Simulation summary

When Ga2Au7Cu2 (C2/m) is calculated with DFT (r2SCAN), the occupation n_3d per Cu atom is 9.8, the copper 3d band centre (filled states only, Fermi level at zero) is -2.87 eV, the occupation n_5d per Au atom is 9.7, the gold 5d band centre (filled states only, Fermi level at zero) is -4.58 eV, the occupation n_4s per Ga atom is 1.4 and the gallium 4s band centre (filled states only, Fermi level at zero) is -6.76 eV.

We ran DFT (r2SCAN) on PdTeS (C2/m) and found that its occupation n_3p per S atom is 4.3 and its sulfur 3p band centre (filled states only, Fermi level at zero) is -4.38 eV.

We ran DFT (r2SCAN) on ordered Hf2.5Ti0.5In2 (P4/mmm) and found that its occupation n_5d per Hf atom is 3.1, its hafnium 5d band centre (filled states only, Fermi level at zero) is -1.69 eV, its occupation n_3d per Ti atom is 2.8, its titanium 3d band centre (filled states only, Fermi level at zero) is -1.27 eV, its occupation n_5s per In atom is 1.0 and its indium 5s band centre (filled states only, Fermi level at zero) is -6.34 eV.

We ran r²SCAN+rVV10 on ordered Cs1.5Rb0.5NaAs (P3m1) and found that its occupation n_5p per Cs atom is 5.9, its Cs 5p-band center vs. VBM (occupied states) is -9.59 eV, its occupation n_4p per Rb atom is 6.0, its Rb 4p-band center vs. VBM (occupied states) is -12.27 eV, its occupation n_4s per As atom is 1.8 and its As 4s-band center vs. VBM (occupied states) is -8.39 eV.

When ZnPd5Ca6 (Immm) is calculated with DFT (r2SCAN), the occupation n_4d per Pd atom is 9.7, the palladium 4d band centre (filled states only, Fermi level at zero) is -2.78 eV, the occupation n_3d per Zn atom is 10 and the zinc 3d band centre (filled states only, Fermi level at zero) is -7.52 eV.

We ran DFT (r2SCAN) on ThBaN2 (P63/mmc) and found that its occupation n_2p per N atom is 4.2 and its N 2p-band center vs. VBM (occupied states) is -1.47 eV.

When Na2MnSe2 (Ibam) is calculated with r²SCAN+rVV10, the occupation n_3d per Mn atom is 5.4, the Mn 3d-band center vs. VBM (occupied states) is -2.32 eV, the occupation n_4p per Se atom is 5.2 and the Se 4p-band center vs. VBM (occupied states) is -1.98 eV.

When MoBaN3 (C2/m) is calculated with DFT (r2SCAN), the occupation n_5p per Ba atom is 5.9, the Ba 5p-band center vs. VBM (occupied states) is -12.80 eV, the occupation n_4d per Mo atom is 3.9, the Mo 4d-band center vs. VBM (occupied states) is -4.35 eV, the occupation n_2p per N atom is 4.0 and the N 2p-band center vs. VBM (occupied states) is -3.66 eV.

When CuPt4Y2Sb3 (P-4m2) is calculated with DFT (r2SCAN), the occupation n_5s per Sb atom is 1.5, the antimony 5s band centre (filled states only, Fermi level at zero) is -10.80 eV, the occupation n_5p per Sb atom is 3.5 and the antimony 5p band centre (filled states only, Fermi level at zero) is -4.52 eV.

When Cd2Cs3F7 (I4/mmm) is calculated with DFT (r2SCAN), the occupation n_5p per Cs atom is 5.9, the Cs 5p-band center vs. VBM (occupied states) is -5.34 eV, the occupation n_4d per Cd atom is 9.9, the Cd 4d-band center vs. VBM (occupied states) is -5.14 eV, the occupation n_2p per F atom is 5.8 and the F 2p-band center vs. VBM (occupied states) is -1.56 eV.

When In4IrRh (P4/mmm) is calculated with DFT (r2SCAN), the occupation n_5p per In atom is 2.0 and the indium 5p band centre (filled states only, Fermi level at zero) is -3.99 eV.

When RhRuSb6 (C2/m) is calculated with r²SCAN+rVV10, the occupation n_4d per Ru atom is 7.7, the ruthenium 4d band centre (filled states only, Fermi level at zero) is -1.79 eV, the occupation n_4d per Rh atom is 8.5, the rhodium 4d band centre (filled states only, Fermi level at zero) is -2.47 eV, the occupation n_5s per Sb atom is 1.7 and the antimony 5s band centre (filled states only, Fermi level at zero) is -8.97 eV.